First-principles data

Crystal & Symmetry & System & Theory & Remark & Result \\
\hline
Na$_5$PS$_4$Cl$_2$ & No. 38 & - & r²SCAN+rVV10 & - & low-frequency dielectric constant 6 \\
BiTe$_2$ & No. 164 & - & r²SCAN, for the best-conducting or the mean polarisation & - & lowest plasmon energy for the most conductive or the average polarisation 5.60 eV \\
CsLaMo$_2$O$_8$ & No. 126 & - & DFT-r2SCAN & - & average volume per atom 17 Å^3/atom \\
calcium chromate & No. 141 & - & DFT-r2SCAN & - & net spin moment 0.0 μB/atom \\
Ca7H12Cl2 & P-6 & - & DFT-r2SCAN & - & computed E$_g$^dir 4.32 eV \\
Y$_2$HgZn$_3$ & No. 191 & wavelength: 633, thickness: 10 & r²SCAN+rVV10, from the optical spectrum & - & Drude plasma energy ħω_p 4.82 eV \\
praseodymium(III) bromide & No. 176 & - & r²SCAN+rVV10 & 4f moments left out & net spin moment 0.0 μB/atom \\
BaSrO$_2$ & No. 166 & - & the Bethe-Salpeter equation (on r²SCAN's bands) & - & BSE-calculated electron–hole binding energy of the lowest-lying spin-singlet exciton 0.408 eV \\